Y3H2 [P-3m1] by r²SCAN+rVV10 -> mean surface energy of the equilibrium shape 1.08 J/m², flatness of the equilibrium shape 1, elongation of the equilibrium shape 1.01, sphericity of the equilibrium shape 0.94, formation energy of a 5 nm particle -0.234 eV per atom
potassium trisulfide (K2S3) [Cmc21] by r²SCAN+rVV10 -> mean surface energy of the equilibrium shape 0.32 J/m²
intermetallic Ta5W4 [I4/mmm] by r2SCAN -> mean surface energy of the equilibrium shape 3.06 J/m², flatness of the equilibrium shape 1.07, elongation of the equilibrium shape 1, sphericity of the equilibrium shape 0.94, formation energy of a 5 nm particle 0.321 eV per atom
V3Mn3Si2 [R3m] by r2SCAN -> mean surface energy of the equilibrium shape 2.201 J/m², flatness of the equilibrium shape 1, elongation of the equilibrium shape 1, sphericity of the equilibrium shape 0.95, formation energy of a 5 nm particle -0.190 eV per atom